Calculated properties

crystal & symmetry & functional & D(E) averaged from about 0.2 eV below to about 0.2 eV above E_F [states/eV per atom] \\
\hline
hexagonal Zr7Nb2 & P-6m2, no. 187 & PBEsol & 1.201 \\